Computed values

Task: estimate the rev-vdW-DF2 result for CH$_3$N* → CH$_3$* + N* on Al/Co-terminated CoAl(110) (remark: not checked against measurements).
Answer: reaction energy (each species adsorbed separately) -0.04 eV

Q: What does r²SCAN+rVV10 give for 1L-Ga$_2$Se$_3$ (α-In$_2$Se$_3$ type) (at -4% biaxial strain, uniform polarization reversal at fixed lattice, starting with the fourfold metal below and sixfold above, s is the path length over all atoms) (remark: not checked against measurements)?
A: The height of the middle anion above the metals' mean at s = 2.01 Å is 0.04 Å and the height of the middle anion above the metals' mean at s = 2.23 Å is 0.00 Å.